DFT results

When Rb2MgH4 [I4/mmm] is calculated with r2SCAN, the frequency of the lowest Γ-point optical mode (negative values denote imaginary frequencies) is 77.38 1/cm, the direction-averaged optical dielectric constant is 3.052, the directionally averaged long-wavelength refractive index is 1.747 and the birefringence (n$_{e}$ − n$_{o}$) is -0.038. We ran LDA on W2Al [I4/mcm] and found that its density of states within about 0.2 eV of the Fermi energy is 0.624 states/eV per atom. When monoclinic Li$_{2}$HgSiS$_{3}$Te [Cm, No. 8] is calculated with mBEEF, the calculated direct band gap is 1.815 eV. When CuHg2GaTe3S [Cm] (+3.6% biaxial strain in the (001) plane) is calculated with HSE06, the cell volume per atom is 30 Å3/atom. We ran RPA@r2SCAN on rhombohedral RbYSe$_{2}$ [R3m, No. 160] and found that its formation energy per atom is -2.0 eV/atom. When cubic Mn$_{2}$CoGe [F-43m, No. 216] (-2% (001) biaxial strain) is calculated with PET-OMat-S (machine-learned potential), the frequency of the lowest Γ-point optical mode (negative values denote imaginary frequencies) is 208.9 1/cm. When Pt5Tl [Cmmm] is calculated with LDA, the density of states within about 0.2 eV of the Fermi energy is 0.960 states/eV per atom. When Pb2SeS [C2/m] is calculated with PET-OMat-S (machine-learned potential), the cell volume per atom is 29 Å3/atom.